Calculated properties

the gas-phase protolysis TiF4 + HCl → TiClF3 + HF was studied in ωB97X-D3(BJ), where its Ti-Cl distance (new bond in the first product) equals 2.17 Å, its Ti-Cl Mayer bond order (new bond in the first product) equals 1.12, its Hirshfeld charge on the Ti in the first product equals 0.74 e, its H-F distance (new bond in the second product) equals 0.93 Å and its H-F Mayer bond order (new bond in the second product) equals 0.97. gaseous TiClBr3⁻ (doublet, anion of: tribromochlorotitanium) was studied in ωB97X-D3(BJ), where its Ti-Cl distance equals 2.264 Å, its Ti-Br distance (center to ligand) equals 2.424 Å, its smallest Br-Ti-Br angle equals 106 degrees, its largest Br-Ti-Br angle equals 111 degrees, its smallest Br-Ti-Cl angle equals 106 degrees and its largest Br-Ti-Cl angle equals 112 degrees. Within ωB97X-D3(BJ), gaseous TiCl(OMe)3⁻ (doublet, anion of: chlorotrimethoxotitanium) is found to have a Ti-Cl distance of 2.380 Å, a shortest Ti-O distance (center to ligand) of 1.881 Å, a longest Ti-O distance (center to ligand) of 1.907 Å, a smallest Cl-Ti-O angle of 105 degrees, a largest Cl-Ti-O angle of 109 degrees and a smallest O-Ti-O angle of 107 degrees. gaseous TiClBr2⁺ (singlet, cation of: dibromochlorotitanium) was studied in ωB97X-D3(BJ), where its Ti-Cl distance equals 2.098 Å, its Ti-Br distance (center to ligand) equals 2.237 Å, its Br-Ti-Br angle equals 112 degrees, its smallest Br-Ti-Cl angle equals 112 degrees and its largest Br-Ti-Cl angle equals 113 degrees. Within ωB97X-D3(BJ), the gas-phase abstraction TiCpCl3 + CH3 → TiCpCl2 + CH3Cl is found to have a Ti-Cl distance (reacting bond in the first reactant) of 2.21 Å, a Ti-Cl Mayer bond order (reacting bond in the first reactant) of 1.14 and a Hirshfeld charge on the Ti in the first reactant of 0.35 e. gaseous TiCl4⁻ (doublet, anion of: titanium tetrachloride) was studied in ωB97X-D3(BJ), where its Ti-Cl distance (center to ligand) equals 2.280 Å, its smallest Cl-Ti-Cl angle equals 105 degrees and its largest Cl-Ti-Cl angle equals 112 degrees. Within ωB97X-D3(BJ), the reaction Ti(CH3)Cl3(g) + Si2H6(g) → Ti(SiH3)(CH3)Cl2(g) + SiH3Cl(g) is found to have a Ti-Cl distance (reacting bond in the first reactant) of 2.17 Å, a Ti-Cl Mayer bond order (reacting bond in the first reactant) of 1.15, a Hirshfeld charge on the Ti in the first reactant of 0.45 e, a Si-Si distance (reacting bond in the second reactant) of 2.33 Å, a Si-Si Mayer bond order (reacting bond in the second reactant) of 0.95 and a Hirshfeld charge on the Si at the reaction site in the second reactant of 0.2 e. Within ωB97X-D3(BJ), gaseous TiCl2Br (name: bromodichlorotitanium) is found to have a Ti-Cl distance (center to ligand) of 2.188 Å, a Ti-Br distance of 2.337 Å, a Br-Ti-Cl angle of 120 degrees and a Cl-Ti-Cl angle of 120 degrees. the transition state for the gas-phase protolysis reaction TiCl4 + N2H4 → Ti(NH2NH)Cl3 + HCl (singlet reaction channel) was studied in ωB97X-D3(BJ), where its Ti-Cl distance (breaking bond) equals 3.78 Å, its Ti-Cl Mayer bond order (breaking bond) equals 0.06, its H-N distance (breaking bond) equals 1.13 Å, its H-N Mayer bond order (breaking bond) equals 0.65, its Ti-N distance (forming bond) equals 2.02 Å and its Ti-N Mayer bond order (forming bond) equals 1.27. Within ωB97X-D3(BJ), gaseous TiCl2(OH) (name: dichloro(hydroxo)titanium) is found to have a Ti-Cl distance (center to ligand) of 2.216 Å, a Ti-O distance of 1.763 Å, a Cl-Ti-Cl angle of 120 degrees and a Cl-Ti-O angle of 120 degrees. gaseous TiCl3(OEt) was studied in PBE0-D3(BJ), where its Ti-Cl distance (centre to ligand) equals 2.190 Å, its Ti-O distance (centre to ligand) equals 1.716 Å, its intrinsic atomic orbital charge on the central Ti equals 1.26 e and its Bader charge on the central Ti equals 2.14 e. Within ωB97X-D3(BJ), the transition state for the gas-phase protolysis reaction TiCl4 + HI → TiCl3I + HCl (singlet reaction channel) is found to have a Ti-Cl distance (breaking bond) of 2.41 Å, a Ti-Cl Mayer bond order (breaking bond) of 0.71, a H-I distance (breaking bond) of 1.84 Å, a H-I Mayer bond order (breaking bond) of 0.51, a Ti-I distance (forming bond) of 2.85 Å and a Ti-I Mayer bond order (forming bond) of 0.66. Within ωB97X-D3(BJ), gaseous TiCl2(NH2)2⁻ (doublet, anion of: diamidodichlorotitanium) is found to have a Ti-Cl distance (center to ligand) of 2.354 Å, a Ti-N distance (center to ligand) of 1.943 Å, a Cl-Ti-Cl angle of 110 degrees, a smallest Cl-Ti-N angle of 109 degrees, a largest Cl-Ti-N angle of 111 degrees and a N-Ti-N angle of 106 degrees. the insertion reaction TiCl4 + SiCl2 → Ti(SiCl3)Cl3 in the gas phase was studied in ωB97X-D3(BJ), where its Ti-Cl distance (broken bond, in the product) equals 3.72 Å, its Ti-Cl Mayer bond order (broken bond, in the product) equals 0.05, its Ti-Si distance (new bond in the product) equals 2.50 Å, its Ti-Si Mayer bond order (new bond in the product) equals 0.92, its Si-Cl distance (new bond in the product) equals 2.03 Å and its Si-Cl Mayer bond order (new bond in the product) equals 1.22. Within ωB97X-D3(BJ), the product-side complex on the gas-phase abstraction pathway from TiCl4 + H to TiCl3 + HCl (total electron spin 1/2) is found to have a Ti-Cl distance (bond that the reaction breaks) of 2.52 Å, a Ti-Cl Mayer bond order (bond that the reaction breaks) of 0.43, a H-Cl distance (bond that the reaction forms) of 1.30 Å and a H-Cl Mayer bond order (bond that the reaction forms) of 0.90. Within ωB97X-D3(BJ), gaseous TiCl(NMe2)⁺ (doublet, cation of: chloro(dimethylamido)titanium) is found to have a Ti-Cl distance of 2.175 Å, a Ti-N distance of 1.797 Å and a Cl-Ti-N angle of 126 degrees. the transition state of the gas-phase abstraction TiCpCl3 + SiH3 → TiCpCl2 + SiH3Cl (on the doublet potential energy surface) was studied in ωB97X-D3(BJ), where its Ti-Cl distance (breaking bond) equals 2.22 Å, its Ti-Cl Mayer bond order (breaking bond) equals 1.04, its Si-Cl distance (forming bond) equals 3.04 Å and its Si-Cl Mayer bond order (forming bond) equals 0.12. Within ωB97X-D3(BJ), gaseous TiCl3(NC4H8)⁺ (doublet, cation of: trichloro(pyrrolidino)titanium) (remark: the ion is at best metastable) is found to have a Ti-Cl distance (center to ligand) of 2.129 Å, a Ti-N distance of 2.025 Å, a Cl-Ti-Cl angle of 114 degrees, a smallest Cl-Ti-N angle of 103 degrees and a largest Cl-Ti-N angle of 106 degrees. Within ωB97X-D3(BJ), gas-phase protolytic ligand exchange between TiCl4 and (CH3)2NNH2 forming Ti(CH3N(CH3)NH)Cl3 and HCl is found to have a Ti-Cl distance (reacting bond in the first reactant) of 2.16 Å, a Ti-Cl Mayer bond order (reacting bond in the first reactant) of 1.20, a Hirshfeld charge on the Ti in the first reactant of 0.42 e, a H-N distance (reacting bond in the second reactant) of 1.01 Å and a H-N Mayer bond order (reacting bond in the second reactant) of 0.99. Within ωB97X-D3(BJ), gaseous TiCl3(OtBu) (name: (tert-butoxo)trichlorotitanium) is found to have a Ti-Cl distance (center to ligand) of 2.188 Å, a Ti-O distance of 1.705 Å, a smallest Cl-Ti-Cl angle of 110 degrees, a largest Cl-Ti-Cl angle of 111 degrees, a smallest Cl-Ti-O angle of 108 degrees and a largest Cl-Ti-O angle of 109 degrees.